{"formula": "bare (111)-oriented gold surface", "case": "O atom (in ClMoO2; bonded to Mo; one of 2 alike) of the adsorbed product of the step MoO2Cl2 → MoO2Cl* + Cl*, surface coverage 0.86 nm⁻²", "xc": "r²SCAN+rVV10", "remark": "the real surface's full reconstruction is left out; the product may have lower forms", "bond distance R(O–Mo) [Å]": 1.69, "height h above the top non-H atom of the adsorbate-free slab [Å]": 2.9}
{"formula": "clean (111) facet of bixbyite-structured In2O3", "case": "O atom (bonded to Mo, and to In of the surface) of intact adsorbed MoO2Cl2, surface coverage 0.56 nm⁻²", "xc": "r²SCAN+rVV10", "remark": "at best metastable, as a reacted form is lower", "bond distance R(O–Mo) [Å]": 1.74, "O–In bond length to the surface [Å]": 2.31, "height h above the top non-H atom of the adsorbate-free slab [Å]": 1.2}